First-principles data

We ran r2SCAN meta-GGA on TiW4C5 (20-23) in No. 187 and found that its surface energy is 3.61 J/m².